Calculated properties

crystal  symmetry  theory  lowest optical phonon at Γ (negative if imaginary) by r2SCAN [cm⁻¹]  highest phonon at Γ without the LO shift by r2SCAN [cm⁻¹]  lowest phonon among the waves that double the cell (negative if imaginary) by r2SCAN [cm⁻¹]  most imaginary phonon (negative, or 0 if there is none) by r2SCAN [cm⁻¹]  top of the phonon spectrum by r2SCAN [cm⁻¹]  mean phonon frequency by r2SCAN [cm⁻¹]
monoclinic lithium hexafluoroaluminate (Li3AlF6)  C2  r2SCAN, harmonic  71  633  54  0  729  348
TiZnAl2  P4/mmm  r2SCAN, harmonic  184  361  130  0  392  239